Calculated properties

[LAK ΔSCF on r²SCAN geometries] amorphous In-Ga-Zn oxide (In:Ga:Zn = 5:1:6), Zn atom (neighbours O at 1.93, 1.93 and 1.95 Å; H at 1.68 Å; nearest metal In at 3.15 Å; 1.68 Å from the defect) at interstitial H (charge -1; as H on metal; nearest metals Zn at 1.7 Å, In at 1.9 Å, Zn at 2.2 Å, Zn at 3.3 Å and In at 3.5 Å) (remark: not checked against measurements; a learned potential made the glass; usually not the lowest form at this charge; without the cell's charged background, about 0.2 eV higher per unit of positive charge): E_B(Zn 2p) − ⟨E_B(Zn 2p, defect-free film)⟩ = -0.22 eV
[HSE06 ΔSCF on r²SCAN geometries] a-InGaZnO (In:Ga:Zn = 1:3:2), Zn atom (neighbours O at 1.87, 1.92, 1.97 and 2.30 Å; nearest metal Ga at 2.87 Å; 2.61 Å from the defect) at an O vacancy (charge +2; the missing O was bonded to 2 Ga and 1 Zn; nearest metals Ga at 1.9 Å, Zn at 2.6 Å, Ga at 2.6 Å, Ga at 3.3 Å and Zn at 3.4 Å) (remark: not checked against measurements; a learned potential made the glass; without the cell's charged background, about 0.2 eV higher per unit of positive charge): E_B(Zn 2p) − ⟨E_B(Zn 2p, defect-free film)⟩ = 0.03 eV
[HSE06 ΔSCF on r²SCAN geometries] a-InGaZnO (In:Ga:Zn = 1:3:6), Zn atom (neighbours O at 1.93, 2.00 and 2.01 Å; H at 1.64 Å; nearest metal Zn at 2.93 Å; 1.64 Å from the defect) at an O vacancy holding one H (charge +1; as H on metal; the missing O was bonded to 4 Zn; nearest metals Zn at 1.8 Å, Zn at 2.1 Å, Zn at 2.7 Å, Zn at 2.8 Å and Ga at 3.5 Å) (remark: not checked against measurements; a learned potential made the glass; without the cell's charged background, about 0.2 eV higher per unit of positive charge): E_B(Zn 2p) − ⟨E_B(Zn 2p, defect-free film)⟩ = 0.24 eV
[LAK ΔSCF on r²SCAN geometries] a-InGaZnO (In:Ga:Zn = 1:1:2), Zn atom (neighbours O at 1.92, 1.95, 2.02 and 2.17 Å; nearest metal Ga at 2.75 Å; 2.46 Å from the defect) at interstitial H (charge +1; as a hydroxyl; nearest metals Zn at 2.5 Å, Zn at 2.5 Å, In at 2.7 Å, In at 2.7 Å and In at 2.7 Å) (remark: not checked against measurements; a learned potential made the glass; includes a lasting rearrangement of the glass; without the cell's charged background, about 0.2 eV higher per unit of positive charge): E_B(Zn 2p) − ⟨E_B(Zn 2p, defect-free film)⟩ = 0.00 eV
[r²SCAN ΔSCF] a-InGaZnO4 obtained at a quenching rate of 3 K ps⁻¹, Zn atom (with a share of the trapped electrons; neighbours O at 2.06 and 2.08 Å; nearest metal Zn at 2.53 Å; 1.34 Å from the defect) at an O vacancy with one H 3.4 Å away (charge -1; as H on metal; the missing O was bonded to 2 Ga and 2 Zn; the metals nearest to the vacant site are Zn at 1.3 Å, Zn at 1.6 Å, Ga at 2.3 Å, In at 2.8 Å and Ga at 3.2 Å) (remark: not checked against measurements; a learned potential made the glass; it may ionize in a larger cell; metals trap two of the electrons, and in HSE06 such forms are almost never as stable as charge +1; without the cell's charged background, about 0.2 eV higher per unit of positive charge): E_B(Zn 2p) − ⟨E_B(Zn 2p, defect-free film)⟩ = 0.01 eV
[PBEsol ΔSCF on r²SCAN geometries] zinc-blende ZnSe (F-43m), Sn on Zn's site, charge +2, atom: Zn with 4 Se at 2.42 to 2.55 Å, 4.1 Å from the defect (remark: such values missed their lab check, which had only other elements): Zn 2p core-level shift (CLS) referenced to the ideal bulk crystal = 0.69 eV
[HSE06 ΔSCF] non-crystalline Al2O3 layer over a non-crystalline InGaZn4O7 underlayer, Zn atom (bonded to 4 O at 1.88 to 2.13 Å; 3.4 Å from the defect's centre; 4.0 Å into the amorphous InGaZn4O7 from the interface) at N on O's site with added H (charge +5; spin moment 1 μB; 6.7 Å into the amorphous InGaZn4O7 from the interface) in a stack (remark: atoms' shifts narrowly missed their lab check; one small model of the interface; the mean of any spin-split line; includes a wider rearrangement of the stack; an unsure alignment; atoms move off their sites): Zn 2p CLS vs. mean BE inside defect-free a-InGaZn4O7 = 1.40 eV
[r²SCAN ΔSCF] indium zinc oxide (amorphous, 1 In per 5 Zn), Zn atom (with a share of the trapped electrons; neighbours O at 1.96, 1.98 and 1.99 Å; nearest metal Zn at 2.34 Å; 4.86 Å from the defect) at interstitial H (charge -1; as a hydroxyl; nearest metals Zn at 2.3 Å, Zn at 2.3 Å, Zn at 2.6 Å, In at 2.6 Å and In at 2.6 Å) (remark: not checked against measurements; a learned potential made the glass; metals trap two of the electrons, and in HSE06 such forms are almost never as stable as charge +1; without the cell's charged background, about 0.2 eV higher per unit of positive charge): E_B(Zn 2p) − ⟨E_B(Zn 2p, defect-free film)⟩ = -0.05 eV
[HSE06 ΔSCF on r²SCAN geometries] a-InGaZnO (In:Ga:Zn = 3:2:1), Zn atom (neighbours O at 1.93, 1.96 and 1.99 Å; H at 1.63 Å; nearest metal In at 3.12 Å; 1.63 Å from the defect) at an O vacancy holding two H (charge +2; as one H on metal and a hydroxyl; the missing O was bonded to 1 In, 1 Ga and 1 Zn; nearest metals Zn at 1.9 Å, Ga at 1.9 Å, In at 2.3 Å, Ga at 3.3 Å and In at 3.7 Å) (remark: not checked against measurements; a learned potential made the glass; without the cell's charged background, about 0.2 eV higher per unit of positive charge): E_B(Zn 2p) − ⟨E_B(Zn 2p, defect-free film)⟩ = 0.62 eV
[LAK ΔSCF on r²SCAN geometries] indium zinc oxide (amorphous, 2 In per 1 Zn), Zn atom (neighbours O at 1.97, 1.97, 1.99 and 2.04 Å; nearest metal In at 2.93 Å), defect-free, melt-quenched sample 8 (remark: not checked against measurements; a learned potential made the glass): E_B(Zn 2p) − ⟨E_B(Zn 2p, defect-free film)⟩ = 0.27 eV
[LAK ΔSCF on r²SCAN geometries] indium zinc oxide (amorphous, 1 In per 3 Zn), Zn atom (neighbours O at 1.95, 1.98 and 2.05 Å; H at 1.70 Å; nearest metal In at 3.03 Å; 1.7 Å from the defect) at an O vacancy holding one H (charge -1; as H on metal; the missing O was bonded to 1 In and 3 Zn; nearest metals Zn at 1.5 Å, Zn at 1.9 Å, In at 2.2 Å, Zn at 2.7 Å and Zn at 2.9 Å) (remark: not checked against measurements; a learned potential made the glass; it may ionize in a larger cell; metals trap two of the electrons, and in HSE06 such forms are almost never as stable as charge +1; without the cell's charged background, about 0.2 eV higher per unit of positive charge): E_B(Zn 2p) − ⟨E_B(Zn 2p, defect-free film)⟩ = 0.10 eV
[HSE06 ΔSCF on r²SCAN geometries] a-InGaZnO (In:Ga:Zn = 2:1:1), metal atom (of those within 4 Å) whose 1s level changes most at interstitial H (charge +1) (remark: not checked against measurements; a learned potential made the glass; without the cell's charged background, about 0.2 eV higher per unit of positive charge; some sites aren't minima in HSE06; some sites include a lasting rearrangement of the glass): Zn 2p binding energy minus its mean value in the defect-free film (averaged over 7 Zn sites) = 0.25 eV, minimum Zn 2p core-level shift (CLS) across 7 Zn sites, referenced to the mean Zn binding energy in the defect-free film = -0.04 eV, Zn 2p core-level binding energy shift relative to the Zn average in the defect-free film (maximum over 7 sites where the atom is Zn) = 0.72 eV
[r²SCAN ΔSCF] a-InGaZnO (In:Ga:Zn = 3:1:2), Zn atom (neighbours O at 1.88, 1.93, 1.99 and 2.11 Å; nearest metal Ga at 3.14 Å; 2.43 Å from the defect) at interstitial H (charge +1; as a hydroxyl; nearest metals Zn at 2.4 Å, In at 2.5 Å, Zn at 2.7 Å, In at 2.8 Å and Ga at 2.8 Å) (remark: not checked against measurements; a learned potential made the glass; without the cell's charged background, about 0.2 eV higher per unit of positive charge): E_B(Zn 2p) − ⟨E_B(Zn 2p, defect-free film)⟩ = 0.41 eV
[r²SCAN ΔSCF] gallium zinc oxide (amorphous, 1 Ga per 1 Zn), Zn atom (with a share of the trapped electrons; neighbours O at 2.03, 2.08 and 2.09 Å; nearest metal Ga at 2.50 Å; 1.66 Å from the defect) at an O vacancy holding one H (charge -1; as H on metal; the missing O was bonded to 2 Ga and 1 Zn; nearest metals Zn at 1.7 Å, Ga at 1.7 Å, Ga at 2.1 Å, Zn at 3.4 Å and Ga at 3.5 Å) (remark: not checked against measurements; a learned potential made the glass; metals trap two of the electrons; without the cell's charged background, about 0.2 eV higher per unit of positive charge): E_B(Zn 2p) − ⟨E_B(Zn 2p, defect-free film)⟩ = 0.07 eV
[LAK ΔSCF on r²SCAN geometries] amorphous In-Ga-Zn oxide (In:Ga:Zn = 2:1:3), Zn atom (neighbours O at 1.97, 1.99 and 2.06 Å; H at 1.63 Å; nearest metal Zn at 2.81 Å; 1.63 Å from the defect) at interstitial H (charge -1; as H on metal; nearest metals Zn at 1.6 Å, Zn at 1.7 Å, Zn at 2.8 Å, Zn at 2.8 Å and Ga at 3.0 Å) (remark: not checked against measurements; a learned potential made the glass; usually not the lowest form at this charge; without the cell's charged background, about 0.2 eV higher per unit of positive charge): E_B(Zn 2p) − ⟨E_B(Zn 2p, defect-free film)⟩ = 0.18 eV
[LAK ΔSCF on r²SCAN geometries] a-InGaZnO (In:Ga:Zn = 4:1:1), Zn atom (neighbours O at 1.82, 1.90 and 1.92 Å; nearest metal In at 3.01 Å; 2.4 Å from the defect) at an O vacancy (charge +2; the missing O was bonded to 2 In and 1 Zn; nearest metals In at 2.3 Å, Zn at 2.4 Å, In at 2.6 Å, Zn at 2.9 Å and In at 3.1 Å) (remark: not checked against measurements; a learned potential made the glass; without the cell's charged background, about 0.2 eV higher per unit of positive charge): E_B(Zn 2p) − ⟨E_B(Zn 2p, defect-free film)⟩ = 0.56 eV
[LAK ΔSCF on r²SCAN geometries] gallium zinc oxide (amorphous, 2 Ga per 1 Zn), Zn atom (neighbours O at 1.87, 1.94, 2.00 and 2.04 Å; nearest metal Ga at 3.04 Å), defect-free, melt-quenched sample 6 (remark: not checked against measurements; a learned potential made the glass): E_B(Zn 2p) − ⟨E_B(Zn 2p, defect-free film)⟩ = -0.21 eV
[LAK ΔSCF on r²SCAN geometries] a-InGaZnO (In:Ga:Zn = 1:2:1), Zn atom (neighbours O at 1.94, 1.95, 2.02 and 2.05 Å; nearest metal Ga at 2.97 Å; 2.21 Å from the defect) at interstitial H (charge +1; as a hydroxyl; nearest metals Zn at 2.2 Å, Zn at 2.6 Å, Ga at 2.7 Å, Ga at 2.8 Å and In at 2.9 Å) (remark: not checked against measurements; a learned potential made the glass; without the cell's charged background, about 0.2 eV higher per unit of positive charge): E_B(Zn 2p) − ⟨E_B(Zn 2p, defect-free film)⟩ = -0.04 eV
[HSE06 ΔSCF on r²SCAN geometries] zinc-blende ZnS (F-43m), Na on Zn's site, charge -1, atom: Zn with 4 S at 2.28 to 2.35 Å, 3.8 Å from the defect (remark: such values missed their lab check, which had only other elements): Zn 2p core-level shift (CLS) referenced to the ideal bulk crystal = -0.46 eV
[r²SCAN ΔSCF] amorphous In-Ga-Zn oxide (In:Ga:Zn = 1:1:4), Zn atom (neighbours O at 1.96, 1.97 and 2.04 Å; H at 1.59 Å; nearest metal Zn at 3.02 Å; 1.59 Å from the defect) at interstitial H (charge -1; as H on metal; nearest metals Zn at 1.6 Å, Ga at 2.2 Å, Ga at 2.6 Å, Ga at 3.0 Å and Zn at 3.1 Å) (remark: not checked against measurements; a learned potential made the glass; usually not the lowest form at this charge; includes a lasting rearrangement of the glass; without the cell's charged background, about 0.2 eV higher per unit of positive charge): E_B(Zn 2p) − ⟨E_B(Zn 2p, defect-free film)⟩ = -0.17 eV
[r²SCAN ΔSCF] gallium zinc oxide (amorphous, 1 Ga per 5 Zn), Zn atom (neighbours O at 1.86 and 1.92 Å; H at 1.67 and 2.10 Å; nearest metal Zn at 2.82 Å; 1.59 Å from the defect) at an O vacancy holding two H (charge 0; as two H on metals; the missing O was bonded to 1 Ga and 3 Zn; nearest metals Zn at 1.6 Å, Ga at 2.0 Å, Zn at 2.2 Å, Zn at 2.3 Å and Ga at 3.3 Å) (remark: not checked against measurements; a learned potential made the glass): E_B(Zn 2p) − ⟨E_B(Zn 2p, defect-free film)⟩ = 0.68 eV
[r²SCAN ΔSCF] a-InGaZnO (In:Ga:Zn = 2:3:1), Zn atom (neighbours O at 1.95, 1.96, 1.99 and 2.05 Å; nearest metal Ga at 2.99 Å), defect-free, melt-quenched sample 7 (remark: not checked against measurements; a learned potential made the glass): E_B(Zn 2p) − ⟨E_B(Zn 2p, defect-free film)⟩ = -0.05 eV
[r²SCAN ΔSCF] indium zinc oxide (amorphous, 5 In per 1 Zn), Zn atom (neighbours O at 1.97, 2.02, 2.04 and 2.11 Å; nearest metal In at 3.12 Å), defect-free, melt-quenched sample 5 (remark: not checked against measurements; a learned potential made the glass): E_B(Zn 2p) − ⟨E_B(Zn 2p, defect-free film)⟩ = 0.46 eV